Compound & Symmetry & System & Functional & Remark & Result \\
\hline
monoclinic Ga$_{2}$Ti$_{2}$O$_{7}$ & P2$_{1}$/c & - & HSEsol & - & calculated smallest direct gap 5.188 eV; hole mass (harmonic mean over directions) 1.632 m_e \\
tetragonal La$_{5}$Pd$_{2}$Au & I4/mcm & neutral Au$_\text{La}$ center (14-fold site), 32-atom cell, from the pure elements & DFT-r2SCAN & - & formation energy -1.1 eV \\
trigonal HgZn$_{2}$SSe$_{2}$ & P3m1 & - & r²SCAN50 & - & calculated widest gap near the Fermi level 3.357 eV; calculated gap between filled and empty levels 3.357 eV \\
cubic CrPt$_{7}$ & Fm-3m & Fe$_\text{Cr}$ center, 1 in 4 & DFT-r2SCAN & - & lattice constant a 7.849 Å; mean distance from the doped site to its 12 nearest neighbours 2.754 Å; change in volume per atom -0.057 % \\
monoclinic InGa$_{7}$P$_{2}$As$_{6}$ & Cm & Sb$_\text{As}$ center (site 3 of 6), 1 in 12 & DFT-r2SCAN & - & substitution energy 0.6 eV \\
monoclinic In$_{8}$Te$_{3}$Se$_{3}$S$_{2}$ & Pm & neutral S$_\text{Se}$ center (site 3 of 3), 32-atom cell, from the pure elements & r²SCAN+D3(BJ) & - & formation energy -0.2 eV \\
cubic Ba2 Ir1 O6 Zn1 & Fm$\bar{3}$m, No. 225 & - & DFT-r2SCAN & not the ground state & lattice constant a 8.096 Å \\
CdHgZn2Te4 & Amm2 & In substituting for Hg, 1 in 4 & DFT-r2SCAN & - & lattice constant a 4.479 Å; lattice constant b 8.937 Å; lattice constant c 12.86 Å; mean distance from the doped site to its 4 nearest neighbours 2.916 Å; change in volume per atom 1.131 % \\
tetragonal BeZn$_{4}$S$_{5}$ & I-4m2 & Cu$_\text{Zn}$ center (site 2 of 2), 1 in 20 & DFT-r2SCAN & - & substitution energy 1.9 eV \\
HfIrCoIn & F-43m & - & DFT-r2SCAN & - & density of states within about 0.4 eV of the Fermi level 0.315 states/eV per atom; spin polarisation near the Fermi level 60.66 %; largest spin moment on one atom 1.391 μB \\
hexagonal TaNb$_{3}$C$_{2}$N$_{2}$ & P-6m2 & - & mBEEF & - & density of states within about 0.4 eV of the Fermi level 0.375 states/eV per atom \\
tetragonal Hf$_{2}$Ge & I4/mcm & Nb$_\text{Hf}$ center, 1 in 16 & DFT (LDA) & - & density of states within about 0.4 eV of the Fermi level 0.448 states/eV per atom \\